How well do first-principles methods describe LuAgTe2 (P3m1)?

Density. Calculations give 7.13 g/cm³ with HSE06, 7.22 g/cm³ with r2SCAN, 7.46 g/cm³ with vdW-DF-cx, 7.2 g/cm³ with r²SCANh and 7.36 g/cm³ with r²SCAN+rVV10. Measurements give 8.06 g/cm³ (trigonal, CuScS2 type, X-ray).